Computed values

## amorphous SiO2 with 4.1 OH per nm², reaction Ru(acac)2(CO)2 → Ru(acac)2(CO)* + CO (Ru(acac)2(CO)2 = bis(acetylacetonato)dicarbonylruthenium), 1.45 nm² cell, gas at 10 Pa
transition-state theory on ωB97M-V//r²SCAN+rVV10 results
remark: r2SCAN+rVV10 missed its lab check on sticking probabilities; one patch of a glass that a learned potential made; the slab has a lower form; with estimated vibrations
log10 of the rate constant from the adsorbed state in s⁻¹ at 250 °C: -3.7

## clean Ru(0001), reaction Hf(OtBu)4 → Hf(OtBu)3* + OtBu* (Hf(OtBu)4 = tetrakis(tert-butoxo)hafnium) at a full inhibitor layer of acetylacetone (enol) (bound by Hacac → C5H7O2* + ½ H2; 2.5 per nm²), less one molecule per cell,, supercell area 1.57 nm², p_gas = 10 Pa
transition-state theory on rev-vdW-DF2//r²SCAN+rVV10 results
remark: not checked against measurements; from a constrained structure, not a true saddle; with estimated vibrations
log10 of the rate constant from the adsorbed state in s⁻¹ at 250 °C: -1.1

## non-crystalline HfO₂ with 6.7 surface OH groups per square nanometer, reaction O-H* + Hf(NMe2)4 → O-Hf(NMe2)3* + HNMe2 (Hf(NMe2)4 = tetrakis(dimethylamido)hafnium) at a full inhibitor layer of bis(dimethylamino)dimethylsilane (bound by SiMe2(NMe2)2 + H* → SiC4H12N* + C2H7N; 1.7 per nm²), less one molecule per cell,, supercell area 1.19 nm², p_gas = 10 Pa
transition-state theory on rev-vdW-DF2//r²SCAN+rVV10 results
remark: not checked against measurements; one patch of a glass that a learned potential made; other bonds change too; with estimated vibrations
log10 of the rate constant from the adsorbed state in s⁻¹ at 250 °C: 10.4
log10 kr (reverse reaction, kr in s⁻¹) at 250 °C: 12.8
log10 of the fraction of impinging molecules that react at 250 °C: 0.0

## Si(100)-2×1:H, with a single H on every dimer atom, reaction BuPO3H2 → O2P(OH)Bu* + H* (by O-H scission, opening one of the surface's Si-Si bonds; BuPO3H2 = butylphosphonic acid), supercell area 1.18 nm², p_gas = 10 Pa
transition-state theory on ωB97M-V//r²SCAN+rVV10 results
remark: r2SCAN+rVV10 missed its lab check on sticking probabilities; a lower path may exist; with estimated vibrations
log10 of the rate constant from the adsorbed state in s⁻¹ at 250 °C: 1.0

## clean Cu(111), reaction HfCp2Me2 → Hf(C5H5)Me2* + C5H5* (HfCp2Me2 = bis(cyclopentadienyl)dimethylhafnium), supercell area 0.88 nm², p_gas = 10 Pa
transition-state theory on rev-vdW-DF2//r²SCAN+rVV10 results
remark: this method missed its lab check on sticking probabilities; crowded by its periodic images; with estimated vibrations
log10 of the rate constant from the adsorbed state in s⁻¹ at 250 °C: -1.5

## a-Si₃N₄ surface bearing 4.3 NH₂ groups and 4.3 NH groups per nm², reaction [C5HF6O2]* + MoO2Cl2 → Cl* + [C5HF6O2]MoO2Cl at a full inhibitor layer of hexafluoroacetylacetone (enol) (bound by Hhfac + NH2* → C5HO2F6* + NH3; 1.7 per nm²), supercell area 1.16 nm², p_gas = 10 Pa
transition-state theory on rev-vdW-DF2//r²SCAN+rVV10 results
remark: not checked against measurements; its edge-sharing tetrahedra may be unusually reactive; one patch of a glass that a learned potential made; the slab has a lower form; with estimated vibrations
log10 of the rate constant from the adsorbed state in s⁻¹ at 400 °C: -0.9

## clean W(110), reaction HfCp2Me2 → Hf(C5H5)2Me* + Me* (HfCp2Me2 = bis(cyclopentadienyl)dimethylhafnium) at a full inhibitor layer of butylphosphonic acid (bound by BuPO3H2 → PC4H10O3* + ½ H2; 5.4 per nm²), supercell area 1.48 nm², p_gas = 10 Pa
transition-state theory on rev-vdW-DF2//r²SCAN+rVV10 results
remark: not checked against measurements; a surface atom is drawn up, over an unknown barrier; from a constrained structure, not a true saddle; its electronic state is in doubt; the inhibitors move aside, over an unknown barrier; with estimated vibrations
log10 of the rate constant from the adsorbed state in s⁻¹ at 250 °C: -103.2

## clean Mo(110), reaction Ru(EtCp)2 → Ru(EtCp)* + EtCp* (Ru(EtCp)2 = bis(ethylcyclopentadienyl)ruthenium) at a full inhibitor layer of ethanol (bound by EtOH → C2H5O* + ½ H2; 5.9 per nm²), less one molecule per cell,, supercell area 1.54 nm², p_gas = 10 Pa
transition-state theory on optB88-vdW//r²SCAN+rVV10 results
remark: not checked against measurements; a spectator ligand has slipped on or left its metal; from a constrained structure, not a true saddle; the reference layer relaxed to a lower form; the top may be a constrained point on the way into the layer; with estimated vibrations
log10 of the rate constant from the adsorbed state in s⁻¹ at 250 °C: -6.3

## non-crystalline Al₂O₃ with 7.2 surface OH groups per square nanometer, reaction O-[C10H23Si]* + MoCl5 → O-MoCl4* + [C10H23Si]Cl at a full inhibitor layer of (dimethylamino)dimethyl(octyl)silane (bound by SiMe2(nOct)(NMe2) + H* → SiC10H23* + C2H7N; 2.7 per nm²), less one molecule per cell,, supercell area 1.11 nm², p_gas = 10 Pa
transition-state theory on HSE06-D3(BJ)//r²SCAN+rVV10 results
remark: not checked against measurements; an unconfirmed saddle; energies may be too low, as the slab itself rearranged; one patch of a glass that a learned potential made; the slab has a lower form; with estimated vibrations
log10 of the rate constant from the adsorbed state in s⁻¹ at 400 °C: 3.5

## clean TiN(100), reaction MoOCl4 → MoOCl3* + Cl* at a full inhibitor layer of aniline (bound by aniline → C6H6N* + ½ H2; 4.5 per nm²), supercell area 1.78 nm², p_gas = 10 Pa
transition-state theory on optB88-vdW//r²SCAN+rVV10 results
remark: not checked against measurements; an unconfirmed saddle; its electronic state is in doubt; the adsorbed precursor is ionized, so this holds only at about one per cell; the top may be a constrained point on the way into the layer; with estimated vibrations
log10 of the rate constant from the adsorbed state in s⁻¹ at 400 °C: 3.2

## non-crystalline TiO₂ with 4.1 surface OH groups per square nanometer, reaction AcOH → OAc* + H* (by O-H scission; AcOH = acetic acid), supercell area 1.46 nm², p_gas = 10 Pa
transition-state theory on HSE06-D3(BJ)//r²SCAN+rVV10 results
remark: r2SCAN+rVV10 missed its lab check on sticking probabilities; one patch of a glass that a learned potential made; with estimated vibrations
log10 of the rate constant from the adsorbed state in s⁻¹ at 250 °C: 10.4